Calculated properties

DFT-PBEsol predicts that O substituting for N in VMoN2 [P-3m1] (1 in 18) has a cell parameter a of 2.780 Å, a c of 5.454 Å, an average distance from the dopant site to its 6 nearest neighbors of 2.166 Å and a lattice volume change on a per-atom basis of 0.193 %.
DFT-PBE gives As substituting for Si (site 2 of 7) in Sn5Si7 [Cm] (14.3% As) an electronic density of states near the Fermi level (within about 0.4 eV) of 0.252 states/eV per atom.
HSEsol gives Mn substituting for Bi in a sheet of BiSbSe3 (25% Mn) a calculated width of the largest electronic gap close to E_F of 0.895 eV, a calculated energy of the lowest unoccupied state relative to the highest occupied state of 0.000 eV, a cell spin magnetic moment of 4 μB and a max. atomic spin moment m_s of 4.194 μB.
Experimentally, Fe3O4 (Fd-3m) has an ordered moment of 3.6 μB (single crystal, for Fe, 298 K, B (octahedral) site, possibly 1.2% Ti, room temperature uncertain). RPBE predicts that tetragonal Fe3O4 [No. 141] (remark: not the ground state) has an electronic density of states near the Fermi level (within about 0.4 eV) of 0.885 states/eV per atom, a spin polarization P close to the Fermi level of -37.37 % and a max. atomic spin moment m_s of 3.842 μB.
DFT-PBE gives a (10-10)-oriented hcp Sc surface (11.5 Å thick layer) an average nearest-neighbor distance of 3.154 Å, an extent of the slab's atomic coordinates along the surface normal of 9.428 Å and a shortest interatomic distance of 3.105 Å.
DFT-PBE gives tetragonal CoCuAl4 [No. 123] an electronic density of states near the Fermi level (within about 0.4 eV) of 0.456 states/eV per atom.
DFT-PBEsol gives the (11-20) surface of TaP [P-6m2] (9.9 Å film) a surface energy γ of 2.87 J/m^2.
PET-OMAD-S (machine-learned potential) predicts that hexagonal ordered Rb3P0.5As0.5 [No. 187] has an atomic volume of 40.4 Å^3/atom.
SCAN gives zinc replacing gallium in trigonal InGaAlN3 [No. 156] (1/4 substitution) a calculated width of the largest electronic gap close to E_F of 1.346 eV and a calculated energy of the lowest unoccupied state relative to the highest occupied state of 0.000 eV.
DFT-PBE gives a neutral vacancy on the nitrogen sublattice (site 1 of 8) in monoclinic ordered Sn1.5Ge0.5SiN4 [No. 6] (28 atoms per supercell, pure elements as reference) (remark: doubtful: it includes the strain energy of another functional's geometry) a ΔE_f of 3.62 eV.
DFT-PBEsol predicts that a (110) film of FePt (about 8 Å thick) has a magnetic moment of 1.71 μB/atom.
AM05 gives monoclinic YAuH2O4 [No. 6] an electronic density of states near the Fermi level (within about 0.4 eV) of 0.324 states/eV per atom.
PBE+D3 gives monoclinic Al12As9SbP2 [No. 6] (remark: doubtful: it includes the strain energy of another functional's geometry) an enthalpy of mixing ΔH_mix from the Pmm2 end members Al4As3Sb and Al4As3P of 4.065 meV per atom.
DFT (LDA) predicts that copper replacing cobalt in tetragonal RuCo2NiSi8 [No. 123] (1/4 substitution) has an electronic density of states near the Fermi level (within about 0.4 eV) of 0.311 states/eV per atom.
LAK gives lanthanum replacing strontium (12-fold site) in Ruddlesden–Popper Sr3Ti2O7 (1/6 substitution) (remark: doubtful: the moment doesn't fit the electron count, so bands are partly filled on this k-mesh) a cell spin magnetic moment of 0.750 μB and a max. atomic spin moment m_s of 0.176 μB.
DFT-PBEsol predicts that tellurium replacing iodine in tetragonal Th2SbO2I [No. 99] (1/4 substitution) has a cell parameter a of 4.108 Å, a c of 7.534 Å, an average distance from the dopant site to its 13 nearest neighbors of 3.410 Å and a lattice volume change on a per-atom basis of -0.985 %.